{"compound": "third transition state in the aqueous cleavage of the Si-O bond of Si(OH)F2-OH by HF with H3O⁺", "system": "3 further explicit waters, etchant at 1 mol/L, its parts already together, associative path; at this point: Si-O breaks", "method": "ωB97M-V/SMD//B3LYP-D4", "WBI of the Si–O bond to the leaving group": 0.17, "IAO charge on the central Si atom [e]": 2.08, "net atomic charge of the leaving O from IAO population analysis [e]": -0.74}